Computed values

- Nb3C2As [P63/mmc]: DFT-r2SCAN mean Bader basin volume (Nb) 12.0 Å³, mean Bader basin volume (C) 11.8 Å³, mean Bader basin volume (As) 20.0 Å³
- Ca3Ag2In4 [C2/m]: DFT-r2SCAN unscreened plasma energy of free electrons 3.74 eV, least unscreened plasma energy over polarisations 2.98 eV, lowest plasmon 11.13 eV, plasmonic quality −ε1/ε2 at 633 nm 0.49, sunlight absorbed by an opaque piece 39 %, daylight through a 10 nm film 26 %